* Zn<sub>4</sub>InGaO<sub>7</sub> (space group P6<sub>3</sub>/mmc), -2.4% biaxial strain in the (0001) plane: r2SCAN meta-GGA lowest optical phonon frequency at Γ (imaginary shown as negative) 22.46 1/cm, average high-frequency dielectric constant 4.117, polarization-averaged long-wavelength refractive index 2.029